DFT results

| crystal | symmetry | system | method | remark | result | experimental value |
|---|---|---|---|---|---|---|
| pyrite-type RhTe₂ | - | (201) slab | DFT-r2SCAN | - | electron work function 4.75 eV | - |
| Nb1 O6 Te1 Tl1 | Ima2, No. 46 | - | DFT-r2SCAN | - | theoretical density 6.30 g/cm3; formation energy with respect to competing phases -58 meV per atom; cohesion energy 4.90 eV per atom | - |
| Ga4 Te3 | Pnnm, No. 58 | - | r2SCAN+rVV10 | - | magnetic moment 0.00 μB/atom | - |
| OsAl | Pm-3m | - | the Boltzmann equation for a metal (r2SCAN, scaled by Ziman's formula, with PBEsol's spin-orbit correction) | - | phonon contribution to the electrical resistivity at 77 K (Ziman formula) 1.35 μΩ·cm | - |
| Ba1 O2 Zn1 | P3₁21, No. 152 | - | r2SCAN0 | - | magnetic moment 0.00 μB/atom | - |
| double perovskite Ba₂MnWO₆ | - | - | r2SCAN+U | - | Λ_50 (r2SCAN+U phonon BTE, 300 K) 11.9 nm; r2SCAN+U BTE 4ph share of heat-carrying phonon scattering at T = 300 K 13.8 % | - |
| Ca1 Fe1 La1 O6 Sb1 | P1, No. 1 | - | r2SCAN+U, with HSE06's ε∞ | - | maximum zone-center phonon frequency with LO-TO splitting 703 cm⁻¹; dielectric factor 1/ε∞ − 1/ε0 in the Fröhlich coupling 0.1918 | - |
| Mg1 O2 Zn1 | Pmc2₁, No. 26 | (010) slab | DFT-r2SCAN | - | surface energy per unit area 1.16 J m⁻² | - |
| Ag2 Cd1 Ge1 Se4 | Pc, No. 7 | - | r2SCAN+rVV10 | - | theoretical density 5.73 g/cm3; formation energy with respect to competing phases 7 meV per atom; cohesion energy 3.17 eV per atom | - |
| monoclinic NaNiO₂ | - | - | DFT-r2SCAN | - | theoretical density 4.83 g/cm3; formation energy with respect to competing phases -24 meV per atom; cohesion energy 4.26 eV per atom | density = 4.72 g/cm³ (monoclinic low-temperature form) |
| Ba3 O9 Ru2 Zr1 | P6₃/mmc, No. 194 | - | DFT-r2SCAN | the magnetic order is undecided | magnetic moment 0.13 μB/atom | - |
| Ta6 Ti1 W5 | Amm2, No. 38 | - | DFT-r2SCAN | - | theoretical density 16.80 g/cm3; formation energy with respect to competing phases 45 meV per atom; cohesion energy 7.73 eV per atom; electronic DOS g(E_F) 0.88 per eV per atom | - |
| Al1 V1 | P4/mmm, No. 123 | (100) slab | DFT-r2SCAN | - | surface energy per unit area 1.94 J m⁻² | - |
| As1 Cd2 P3 Si2 | C2, No. 5 | - | DFT-r2SCAN | without LO-TO splitting | highest phonon wavenumber at q = 0 (without LO–TO splitting) 475 cm⁻¹ | - |
| Ge1 Te1 Zr2 | P6₃/mmc, No. 194 | - | r2SCAN, for the best-conducting or the mean polarisation | above a zero of ε1 at 0.37 eV that is too damped to count | energy ħω_pl of the lowest plasma resonance (highest-conductivity or mean polarisation) 17.15 eV | - |
| La1 O6 Rh1 Te1 | P312, No. 149 | - | DFT-HSE06 | - | computed band gap E_g 4.03 eV | - |
| Ge1 O5 Sr1 Ti1 | P2₁/c, No. 14 | - | derived from AMSET without the carriers' screening of phonons (r2SCAN's bands fitted to HSE06's, with spin-orbit coupling), and from the phonons' Boltzmann equation (r2SCAN) | - | peak p-type ZT at 900 K with the lattice thermal conductivity scaled from 300 K 0.0924 | - |
| Bi4 Ga1 In3 | P4̄3m, No. 215 | - | r2SCAN+rVV10 | - | Drude plasma frequency for E ∥ a 3.45 eV; ω_p,b 3.45 eV; unscreened plasma frequency along c 3.45 eV; ω_p (maximum over directions) 3.45 eV | - |
| ZrSi2-type LuGe₂ | - | (130) slab | DFT-r2SCAN | - | electron work function 4.09 eV | - |
| pyrophanite (MnTiO₃) | R3̄, No. 148 | - | Boltzmann equation in the hybrid HSE06 | - | wave-like tunneling fraction of κ_L at 300 K from the Boltzmann transport equation with HSE06 7.60 %; mean relative phonon linewidth at 300 K (HSE06) 2.9 % | - |
| S4 Se1 Zn5 | I4̄, No. 82 | - | DFT-HSE06 | - | computed band gap E_g 3.21 eV | - |
| C3 Hf4 In1 | P6₃/mmc, No. 194 | - | DFT-r2SCAN | - | root mean square Fermi velocity 5.92 10⁵ m/s; Drude plasma frequency for E ∥ a 3.85 eV; ω_p,b 3.85 eV; unscreened plasma frequency along c 1.70 eV | - |
| Br3 In1 Sn1 | R3c, No. 161 | - | DFT-HSE06 | - | magnetic moment 0.00 μB/atom | - |
| Ba1 Cl3 Cu1 | P2₁/c, No. 14 | - | r2SCAN+rVV10 | - | enthalpy of formation -2.04 eV per atom | - |